* RhMg2 (space group Cmcm), neutral oxygen interstitial defect, magnesium-rich, 36 atoms/cell: r2SCAN+D3(BJ)-ATM (remark: doubtful: it includes the strain energy of another functional's geometry) formation enthalpy -3.06 eV
* IrPdSi (space group F-43m), neutral H interstitial, 48-atom cell, from the pure elements: r2SCAN+D3(BJ) formation enthalpy 0.54 eV
* BaAg2GeSSe3 (space group P1), neutral Se vacancy (site 1 of 3), 32-atom cell, from the pure elements: r2SCAN+rVV10 (remark: doubtful: it includes the strain energy of another functional's geometry) formation enthalpy 2.04 eV
* GaAgSe2O8 (space group C2/m), neutral silver antisite on the gallium site, 48-atom cell, μi = μi(pure element): r2SCAN-L (remark: doubtful: it includes the strain energy of another functional's geometry) formation enthalpy 5.13 eV